## Y3CuSe2 (space group C2/m)
hybrid DFT (HSE06) results
theoretical VBM–CBM gap: 0.00 eV

## Y8GaGe5 (space group I-4)
DFT (r2SCAN) results
theoretical VBM–CBM gap: 0.00 eV

## monoclinic palladium indium antimonide Pd2InSb (space group P21/c)
hybrid DFT (HSE06) results
theoretical VBM–CBM gap: 0.00 eV

## orthorhombic palladium copper selenide Pd8Cu2Se (space group Immm)
DFT (r2SCAN) results
theoretical VBM–CBM gap: 0.00 eV